Calculated properties

- N2 adsorbed on PF3-precovered Ir(111) with 2.9 PF3 per nm², 1.03 nm² cell: rev-vdW-DF2 (remark: this method missed its lab check on clean surfaces) surface binding energy of the adsorbate, Eb (negative if bound) -0.62 eV, weakening of adsorption relative to the clean surface (positive if weaker) 0.00 eV
- MoF6* dissociation to MoF5* + F* over F-precovered (14.5 nm⁻²), Si-terminated tetragonal MoSi2(112), 1.24 nm² cell: RPBE//rev-vdW-DF2 (remark: the layer has a lower arrangement that the search missed; the surface itself rearranges; counts from the reactant's rearranged layer; the top may be too high, as its layer is in a higher form than the reactant's; may include a further rebuilding of the surface; no saddle was found on the path; it binds differently on the clean surface; the clean surface's value is doubtful) difference in the proposed energy profile's maximum, precovered minus clean surface, with the gas phase as energy zero 2.18 eV
- Ga vacancy near the SiO2/GaN(1-100) interface, 6.2 Å into the GaN from interface 2, at a site bonded to 4 N: DFT-r2SCAN (remark: one site in one model; a metastable level in HSE06; a broken-symmetry spin state; the same calculation in HSE06 missed its lab check) E(+1/0) − EV, with EV of GaN 0.06 eV
- monoclinic ZrO2 (space group P21/c), Cl on O's site next to Y on Zr's site, charge -1, spin 1/2, on the O site with 3 Zr at a mean 2.09 Å, about C1 symmetry, nucleus: Zr with 7 O at 2.06 to 2.29 Å, 3.11 Å from the atom with the most spin: r2SCAN on HSE06 geometries (remark: hardly checked against measurements for such a metal; much of the isotropic part may be the PAW potential's error; the isotropic part is numerically unsure by about 3 MHz; the orbital term is left out, and may be large; the isotropic part lacks core polarization; in a test radical the isotropic part was over 25% off the all-electron value) isotropic ⁹¹Zr HFCC 28.8 MHz
- amorphous gallium zinc oxide with an atomic Ga:Zn ratio of 1:2, O atom (bonded to 1 Ga and 3 Zn; 2.95 Å from the defect) at interstitial H (charge +1; as a hydroxyl; nearest metals Ga at 2.4 Å, Zn at 2.5 Å, Zn at 2.5 Å, Zn at 2.7 Å and Zn at 2.7 Å): DFT-r2SCAN (remark: such values missed their lab check; a learned potential made the glass; includes a lasting rearrangement of the glass) C_Q (e²qQ/h) of ¹⁷O 2.68 MHz, EFG asymmetry parameter η 0.63
- polar orthorhombic (Pca21) ZrO2 with La on 3.12% of the cation sites and Cl on 1.56% of the anion sites, stress-free, one quasi-random Zr31LaO63Cl cell, lowest unconstrained path found for polarization reversal in 32 formula units: r2SCAN+rVV10 (remark: not checked against measurements; the saddle is unconfirmed) ferroelectric switching barrier 49.0 meV per formula unit
- wurtzite GaN with Sr on 25% of the cation sites and Ti on 25% of the cation sites, stress-free, one quasi-random Ga24Sr12Ti12N48 cell: r2SCAN+rVV10 N effective coordination number 3.0, average bond distance of N to its bonded neighbors 1.954 Å
- zinc-blende InP, complex of an In vacancy defect and a Zr dopant on an In site, in the lowest form on its migration path: DFT-PBEsol (remark: the same calculation in r2SCAN missed its lab check) V_rel (q = -2, EF = VBM) -24.5 Å3, relaxation volume of the defect with charge -2, electron chemical potential at the CBM -50.2 Å3
- germanium (001) (clean, 2x1 reconstruction), band of the Si-H stretch of SiH3 bonded to Si (the higher in wavenumber of 2 such; one mode per cell) at the reacting site after the step Si2H6(g) → Si2H5* + H* (at neighbouring atoms of two dimers in one row (bare Ge and bare Ge)), 2.6 nm² cell: r2SCAN+rVV10 (remark: not checked against measurements; the product may have lower forms) infrared band strength per cell for out-of-plane polarisation 1.0 km/mol
- Mn replacing Al at the coincident-site interface formed by Al-terminated θ-CuAl2(001) and TiN(001), one solute atom per 0.72 nm², matched at 1:4 surface cells, rotated by 0°, TiN strained by 0.3% and 0.3%: DFT-r2SCAN (remark: this method missed its lab check; an idealized interface, with no sites tried inside the TiN) solute-induced change in the work of separation per solute atom in the Rice-Wang model, solute on the TiN side after fracture (negative = embrittling) 2.68 eV, ΔW_sep (solute on the TiN fracture surface) 0.60 J m-2
- β-Si3N4(0001) with 6.0 NH2 and 6.0 NH per nm², band of the scissor of NH2 bonded to Si (mixed with the scissor of NH2 bonded to Hf; scissor of NH2 bonded to Hf and Si; 4 modes per cell) at the reacting site after the step N-HfCl(NH2)2* + NH3 → N-Hf(NH2)3* + HCl (earlier: HfCl4 binds at N-H and loses Cl as HCl, then NH3 replaces the grafted group's Cl with NH2, releasing HCl (twice)), 1.5 nm² cell: DFT-PBEsol (remark: not checked against measurements; the product may have lower forms; rough, from few k-points) in-plane IR intensity per cell (x + y) 46 km/mol
- Nb-site Pt in amorphous NbN, mean over sites: PBEsol on r2SCAN geometries (remark: not checked against measurements; a learned potential made the glass; some hops don't start from their lowest state; some hops differ from the host atom's; sites were chosen for an easy hop of the host's atom) binding energy to a neighboring Nb vacancy (positive = attractive) -0.18 eV, difference in vacancy-mediated diffusion activation energy from Nb self-diffusion, taken as barrier difference less vacancy binding energy -1.20 eV
- reaction Hf(NH2)Cp2* → Hf(NH2)(Cp)* + (Cp)* on Hf/N-terminated HfN(100): harmonic transition-state theory on RPBE//rev-vdW-DF2 lg(k_fwd/s⁻¹) at 200 °C 12.6, lg(k_fwd/s⁻¹) at 300 °C 12.7, lg(k_fwd/s⁻¹) at 400 °C 12.7, log10(k_rev/s⁻¹) at 300 °C, per site at unit coverages 5.8
- elementary step TiI4* → TiI3* + I* on C54-phase TiSi2(111) (Si termination) with I pre-adsorbed at 5.9 per nm², 1.36 nm² cell: RPBE//rev-vdW-DF2 (remark: the layer has a lower arrangement that the search missed; the surface itself rearranges; only an estimate, as no saddle converged) apparent activation energy relative to the gas-phase reactant 4.86 eV
- wurtzite GaN (space group P63mc), Be on Ga's site next to Be on Ga's site, charge -1, spin 1/2, about Cs symmetry, nucleus: N with 1 Be at 1.77 Å and 2 Ga at 1.94 Å, with the most spin: DFT-HSE06 principal component of A(¹⁴N) with the smallest absolute value -9.84 MHz, ¹⁴N principal hyperfine coupling constant (middle by magnitude) -10.3 MHz, principal ¹⁴N hyperfine coupling constant of largest magnitude 102 MHz, core-polarization correction to the ¹⁴N Fermi-contact hyperfine coupling -38.0 MHz
- gaseous Mo(CO)5(SMe2), name: pentacarbonyl(dimethyl sulfide)molybdenum: PBE0-D3(BJ)//ωB97X-D3(BJ) (remark: not checked against measurements) VIE 7.73 eV, adiabatic IP 7.47 eV, EA_vert 0.32 eV, adiabatic EA with the anion optimized to a complex of weakly interacting fragments 0.84 eV, vertical detachment energy of the anion (weakly bound fragments) 2.37 eV
- diamond cubic Si (space group Fd-3m), Se on Si's site next to interstitial H, charge 0, spin 1/2, about C3v symmetry, nucleus: Si with 4 Si at 2.35 to 2.36 Å, 3.76 Å from the atom with the most spin, mean of 6 alike: PBEsol on HSE06 geometries (remark: the cell is far too small for this state) spin-up minus spin-down electron count in the atom's Voronoi cell 0.014 electrons
- Ca/Ge co-substituted wurtzite GaN with cation-site fractions of 4.17% Ca and 4.17% Ge, stress-free, one quasi-random Ga44Ca2Ge2N48 cell, single domain: DFT-HSE06 (remark: the same calculation in r2SCAN+rVV10 missed its lab check) piezoelectric strain constant d33 3.0 pm/V, piezoelectric strain constant d31 -1.5 pm/V, piezoelectric strain constant d15 -3.3 pm/V, d33,f piezo coefficient of a clamped thin film (c-axis direction) 2.15 pm/V
- amorphous Si2N2O with one added Ta atom, charge +2, Fermi level at mid-gap, mean over cells' lowest sites: DD-PBE0 on r2SCAN geometries (remark: not checked against measurements; a learned potential made the glass; the guest binds to a flaw of the glass in some cells) solution energy (atomic Ta reference) -4.83 eV
- amorphous indium zinc oxide with an atomic In:Zn ratio of 1:1, O atom (bonded to 2 In and 1 Zn at 1.94 to 2.13 Å), defect-free, quenched sample 7: LAK on r2SCAN geometries (remark: such values missed their lab check; a learned potential made the glass; the sign means little, as η is near 1) C_Q (e²qQ/h) of ¹⁷O 2.84 MHz
- normal As–As bond in the vicinity of the In0.5Ga0.5As(001)/Al2O3 interface (In0.5Ga0.5As with As termination), 1.2 Å into the In0.5Ga0.5As from interface 2, the lower As-terminated (001) face of In0.5Ga0.5As against Al2O3: DFT-HSE06 (remark: one site in one model; one charge is only metastable; a lower state of another sort isn't counted; includes a wider rearrangement of the stack; this method missed its lab check) E(+1/0) − EV, with EV of In0.5Ga0.5As -0.22 eV
- hydroxylated m-HfO2(-111) slab with 2.3 singly coordinated and 2.3 bridge-bonded OH groups per nm² of surface, surface O atom (bonded to 2 Hf, and to Ta of the adsorbate; 0.6 Å below the adsorbate-free surface's top heavy atom) beside the adsorbed product of the step O-H* + Ta(NMe2)5 → O-Ta(NMe2)4* + HNMe2, coverage 0.76 per nm²: r2SCAN+rVV10 (remark: the product may have lower forms) minimum O–Hf bond length 2.08 Å, max. O-Hf bond distance 2.21 Å, bond length between surface O and adsorbate Ta 1.97 Å
- gaseous CuCp(NH3), name: ammine(cyclopentadienyl)copper: G0W0@ωB97X-D3(BJ)//ωB97X-D3(BJ) (remark: not checked against measurements) IE of occupied level 13, numbered from the top with degenerate levels merged 25.7 eV, IE of occupied level 14, numbered from the top with degenerate levels merged 29.5 eV
- the reaction Mo(OH)Cl4* + H* → MoCl4* + H2O* on Mo/N-terminated β-Mo2N(001): r2SCAN+rVV10//rev-vdW-DF2 (remark: the same calculation in rev-vdW-DF2 missed its lab check; may include the slab's own magnetism; only an estimate, as no saddle converged) activation energy Ea (reference: reactants adsorbed separately) 1.92 eV
- gas-phase dissociative ionization e⁻ + Zr(NMe2)(OH)3 → Zr(OH)3 + NMe2⁺ (rearranged) + 2 e⁻: r2SCAN-D4//ωB97X-D3(BJ) (remark: not checked against measurements) thermochemical threshold Eth(0 K) 9.45 eV
- Si vacancy (V_Si) near the interface of a coherent Si0.5Ge0.5 film on Si(001), 3.4 Å into the Si from interface 1: DFT-HSE06 (remark: one site in one model; one charge is only metastable; this method missed its lab check) E(+2/+1) − EV, with EV of Si0.5Ge0.5 -0.41 eV, E(+1/0) − EV, with EV of Si0.5Ge0.5 -0.31 eV
- InGaZnO4 (space group P2/m), complex of a Li dopant on a Zn site and a Li dopant on a Zn site, Ga and Zn ordered in rows, charge -1, spin 1/2, about Cs symmetry, nucleus: O with 1 Li at 1.95 Å and 3 In at 2.12 to 2.14 Å, 2.87 Å from the atom with the most spin, mean of 2 alike: DFT-HSE06 net p-electron spin within the atom's projector augmented-wave sphere 0.018 electrons
- N on O's site near the interface of Al2O3 on GaN(0001), 1.1 Å into the amorphous Al2O3 from interface 1, the Ga face, (0001), of GaN against Al2O3, at a site bonded to 2 Al + 1 Ga: DFT-r2SCAN (remark: one site in one model; the same calculation in HSE06 missed its lab check) E(0/-1) − EV, with EV of GaN 1.08 eV
- am-In2O3, O atom (of a hydroxyl; neighbours In at 2.21 Å (which has 5 O), In at 2.30 Å (5 O), In at 2.37 Å (6 O); H at 0.988 Å; 0.99 Å from the defect) at interstitial H (charge -1; as a hydroxyl; nearest metals In at 2.3 Å, In at 2.6 Å, In at 2.7 Å, In at 2.9 Å and In at 3.0 Å): DFT-r2SCAN (remark: such values missed their lab check; a learned potential made the glass; metals trap two of the electrons, and in HSE06 such forms are almost never as stable as charge +1; includes a lasting rearrangement of the glass) C_Q (e²qQ/h) of ¹⁷O -6.07 MHz, EFG asymmetry parameter η 0.40
- VN (space group P-6m2), La migration by the vacancy mechanism, on V's site, paired with a vacancy of V: PBEsol on r2SCAN geometries (remark: the same calculation in r2SCAN missed its lab check; a structure wasn't relaxed in its final electronic state) Q at fixed vacancy concentration 1.39 eV
- interstitial O near the interface of SiO2 on the polar faces of Al0.25Ga0.75N, 0.5 Å into the amorphous SiO2 from interface 2, the N face, (000-1), of Al0.25Ga0.75N against SiO2, bonded to 1 Ga + 1 Si at charge +2, bonded to 1 Ga + 1 Si at charge -2, Fermi level at the VBM of Al0.25Ga0.75N, against O2 molecules: DFT-r2SCAN (remark: one site in one model; includes a wider rearrangement of the stack; an unsure charge correction; its depth differs with its charge; not checked against measurements) ΔHf (q = -2) 3.23 eV
- bare, unpassivated NiSi(010) (space group No. 62, Pnma setting, b shortest), surface Ni atom (bonded to 4 Si, and to C and Zn of the adsorbate; 0.3 Å above the adsorbate-free surface's top heavy atom) beside intact adsorbed ZnEt2, coverage 0.44 per nm²: RPBE ΔSCF on r2SCAN+rVV10 geometries (remark: its lab check passed, but had no case like this; the thin slab distorts; the surface is metastable, as it has a lower form; at best metastable, as a reacted form is lower) Ni 2p3/2 core-level shift with respect to the substrate line -0.63 eV